Computed values

Compound  Space group  System  observed  Method  Remark  Result
InRh<sub>2</sub>U<sub>2</sub>  P4/mbm  -  -  r²SCAN  -  DOS within ~0.2 eV of E<sub>F</sub> 1.172 states/eV per atom; spin polarization near E<sub>F</sub> 51.50 %; largest local spin magnetic moment μ<sub>spin</sub> 2.009 μ_B
InAlB4N6  P3m1  Pb substituting for Al, 1 in 4  -  DFT-LDA  doubtful  net spin magnetisation per cell 0.000 μ_B; largest local spin magnetic moment μ<sub>spin</sub> 0.000 μ_B
CuGePSe  R3m  (11-20) surface plane, 17.3 Å film  -  DFT-LDA  -  DOS within ~0.2 eV of E<sub>F</sub> 0.193 states/eV per atom
La2Ni3PtSi4  P-4m2  -  -  DFT-LDA  -  DOS within ~0.4 eV of E<sub>F</sub> 0.573 states/eV per atom
BaSe<sub>2</sub>O<sub>5</sub>  C2/c  neutral interstitial Cu, 32-atom cell  -  r²SCAN+D3(BJ)  doubtful  largest local spin magnetic moment μ<sub>spin</sub> 0.176 μ_B
Pd<sub>3</sub>PtFe<sub>12</sub>  Im-3m  Cu dopant on a Pd site, 1 in 6  -  r²SCAN  doubtful: it includes the strain energy of another functional's geometry  substitution energy E<sub>sub</sub> 0.48 eV
KHBr2  I4/mcm  (100) surface, 14.5 Å film  -  SCAN  doubtful: it includes the strain energy of another functional's geometry  surface energy per unit area 0.13 J/m^2
CuAg<sub>5</sub>Mg<sub>2</sub>  Pbam  neutral Mg vacancy defect, 32-atom cell, from the pure elements  -  HSE  doubtful: it includes the strain energy of another functional's geometry  ΔE<sub>f</sub> 1.31 eV
K3Na2I5  Immm  -  -  PET-OMAD-S (machine-learned potential)  without LO-TO splitting  ω<sub>max</sub>(Γ) 137 cm-1
Al<sub>4</sub>CuTi<sub>2</sub>  R3m  -  -  PET-MAD-S 1.6 (machine-learned potential)  -  elastic modulus C<sub>44</sub> 35.68 GPa; polycrystalline Poisson's ratio ν (Hill average) 0.358; polycrystalline P-wave velocity 5.781 km/s; polycrystalline transverse sound velocity 2.717 km/s; θ<sub>D</sub>^el 364.2 K
Ag<sub>2</sub>PtBa<sub>4</sub>  C2/m  (110) surface plane, 9.0 Å film  -  r²SCAN+D3(BJ)-ATM  -  WF 2.35 eV
InP  -  -  formation enthalpy -88.7 kJ/mol (298 K)  DFT-LDA  doubtful: it includes the strain energy of another functional's geometry  ΔE<sub>f</sub> -0.21 eV atom⁻¹
BiTeSe<sub>4</sub>  P-1  Sn dopant on a Bi site, 1 in 6  -  DFT-LDA  -  DOS within ~0.4 eV of E<sub>F</sub> 0.500 states/eV per atom
Cu<sub>4</sub>Ni<sub>4</sub>Pt  I4/mmm  (100) surface plane, 3.8 Å film  -  GGA-PBEsol  -  WF 4.47 eV
ordered Hg<sub>0.5</sub>Zn<sub>0.5</sub>Se  I-42d  Bi dopant on a Hg site, 1 in 10  -  r²SCAN+SOC  -  substitution energy E<sub>sub</sub> 1.49 eV
ZnPd<sub>2</sub>Pt<sub>5</sub>  I4/mmm  Ir dopant on a Pt site (next to 8 Pt and 4 Zn), 1 in 25  -  HSE  -  DOS within ~0.4 eV of E<sub>F</sub> 0.625 states/eV per atom
Al<sub>12</sub>WNb<sub>2</sub>Ti  Cmm2  -  -  optB86b-vdW  -  DOS within ~0.4 eV of E<sub>F</sub> 0.215 states/eV per atom
AlCl3  R-3  sheet, 4 layers  -  r²SCAN+D3(BJ)  -  cleavage energy E<sub>cl</sub> 0.20 J/m^2
galena (PbS)  -  Mg dopant on a Pb site, 1 in 16  -  r²SCAN  -  lattice parameter a 5.936 angstrom; average distance from the dopant site to its 6 nearest neighbors 2.770 angstrom; change in average atomic volume -1.913 %
MnCu<sub>2</sub>SiSe<sub>4</sub>  Pmn2<sub>1</sub>  Co dopant on a Cu site, 1 in 8  -  GGA-PBEsol  -  calculated energy gap between occupied and unoccupied states 0.199 eV
V8W  I4/mmm  Cr substituting for V (14-fold site), 1 in 24  -  HSEsol  -  DOS within ~0.4 eV of E<sub>F</sub> 0.994 states/eV per atom
VCrRu2  P4/mmm  -  -  r²SCAN-L  -  net magnetic moment μ 0.71 μB per atom
Cu<sub>4</sub>Ta<sub>5</sub>Ge<sub>4</sub>  I4/m  (101) surface plane, 10.3 Å film  -  HSE  doubtful: it includes the strain energy of another functional's geometry  surface energy per unit area 2.36 J/m^2
Sc<sub>5</sub>AsSe<sub>4</sub>  Immm  (100) surface plane, 3.8 Å film  -  r²SCAN  -  calculated bandgap energy 0.00 eV
ordered Sn<sub>0.25</sub>Ge<sub>0.3125</sub>Si<sub>0.4375</sub>  P3m1  -  -  r²SCAN  -  lattice parameter a 4.084 angstrom; cell length c 27.00 angstrom
AlInSc  P-6m2  (11-20) surface plane, 11.6 Å film  -  N12-SX  doubtful: it includes the strain energy of another functional's geometry  surface energy per unit area 1.10 J/m^2
Y<sub>2</sub>Se<sub>2</sub>Te  Immm  -  -  evGW0@r²SCAN  -  calculated largest spacing between adjacent energy levels near the Fermi level 2.699 eV; calculated energy gap between occupied and unoccupied states 2.699 eV
Zn<sub>2</sub>Au<sub>2</sub>Ni  C2/m  (001) surface plane, 10.6 Å film  -  r²SCAN  -  DOS within ~0.2 eV of E<sub>F</sub> 0.412 states/eV per atom
Tl<sub>2</sub>PdBr<sub>2</sub>Cl<sub>4</sub>  I4/mmm  -  -  SG4  -  electron effective mass m* 0.52 m_e
U2N2Te  P-3m1  -  -  HISS  -  largest local spin magnetic moment μ<sub>spin</sub> 1.654 μ_B
Cu<sub>4</sub>AuZr  F-43m  neutral Au-on-Cu antisite defect, 24-atom cell, from the pure elements  -  r²SCAN  -  ΔE<sub>f</sub> 0.14 eV
In2Ga2PSb3  P3m1  -  -  HISS+SOC  doubtful: so small a gap may close between the k-points  calculated bandgap energy 0.06 eV